When monoclinic Sr5GeP2 [No. 14] is calculated with r2SCAN, the enthalpy of formation is -1.01 eV/atom.
When hexagonal InTiO3 [No. 194] is calculated with r2SCAN+U, the enthalpy of formation is -2.46 eV/atom.
We ran PBEsol on orthorhombic CrN [No. 59] and found that its enthalpy of formation is -0.59 eV/atom. In experiments on CrN (Fm-3m), the formation enthalpy is -121 kJ/mol (298 K).
We ran r2SCAN on orthorhombic LaCu2Au4 [No. 63] and found that its enthalpy of formation is -0.45 eV/atom.
When hexagonal BiCuInSe4 [No. 194] is calculated with r2SCAN+rVV10, the enthalpy of formation is -0.44 eV/atom.
When ScFe [Fd-3m] is calculated with r2SCAN, the enthalpy of formation is -0.08 eV/atom.
We ran r2SCAN+U+rVV10 on RbFe12Si16O48 [C2] and found that its enthalpy of formation is -2.53 eV/atom.
We ran r2SCAN on tetragonal ZnTi2GeS6 [No. 141] and found that its enthalpy of formation is -1.11 eV/atom.
When BaCr2Te4 [Pmmn] is calculated with r2SCAN, the enthalpy of formation is -0.91 eV/atom.
We ran r2SCAN+U+rVV10 on CoSnO4 [P21/c] and found that its enthalpy of formation is -1.35 eV/atom.
We ran r2SCAN+rVV10 on Ho2CrO2S4 [P21/m] and found that its enthalpy of formation is -2.16 eV/atom.
We ran r2SCAN+rVV10 on trigonal NiTiB6N6F6 [No. 147] and found that its enthalpy of formation is -2.08 eV/atom.
We ran r2SCAN+rVV10 on cubic MgPtTe [No. 216] and found that its enthalpy of formation is -0.70 eV/atom.
When monoclinic Ga2Sn2O3 [No. 11] is calculated with r2SCAN+rVV10, the enthalpy of formation is -1.33 eV/atom.
We ran r2SCAN+rVV10 on orthorhombic Ir2MoO7 [No. 36] and found that its enthalpy of formation is -1.34 eV/atom.
When Zr5B4 [R-3m] is calculated with r2SCAN, the enthalpy of formation is -0.69 eV/atom.